According to r2SCAN meta-GGA, CoNiV4Se8 [P-1] has a mixing energy relative to NiV2Se4 and CoV2Se4 in the C2/m structure of -0.456 meV per atom.
At the DFT (PBEsol) level, As substituting for P (As_P) (4-fold site) in Sr2Cu4GeP3 [P-4m2, #115] (1 in every 12 substituted) shows a mean density of states in a window of roughly ±0.4 eV centred on EF of 0.295 states/eV per atom.
At the r²SCAN+rVV10 level, a neutral Pd vacancy (site 1 of 2) in Pd2Ni12Ge7 [P-6] (42-atom cell, from the pure elements) shows a formation enthalpy of 1.21 eV.
At the r²SCAN0 level, Ga substituting for Se (Ga_Se) (site 1 of 2) in SeS2 [P1, #1] (1 in every 12 substituted) (remark: doubtful) shows a calculated largest energy gap near the Fermi level of 1.991 eV and a calculated gap between the highest occupied and lowest unoccupied levels of 1.991 eV.
According to WC, a (11-20) slab of lanthanum palladium silver germanide La2PdAgGe2 [P-6m2, #187] (4.4 Å thick film) has a workfunction of 3.61 eV.
According to r2SCAN meta-GGA, the (010) surface of Sc3As2S [Immm] (10.7 Å film) has a mean nearest-neighbor separation of 2.629 Å, a geometric slab thickness excluding atomic radii of 8.388 Å and a min. internuclear distance of 2.546 Å.
According to DFT (PBEsol), I substituting for S (I_S) (site 5 of 7) in Cd5Zn3S7Se [P3m1, #156] (1 in every 21 substituted) has a ΔE_sub of 1.38 eV.
According to MS1, Ta substituting for Hf (Ta_Hf) in HfPtGa intermetallic [P-62c, #190] (1 in every 12 substituted) has a mean density of states in a window of roughly ±0.4 eV centred on EF of 0.326 states/eV per atom.